RhNi5In3Sn3 (space group Pmm2), antimony atom occupying a tin lattice site (next to 3 In, 4 Ni and 2 Rh), 1/6 substitution by PBEsol -> substitution energy 0.25 eV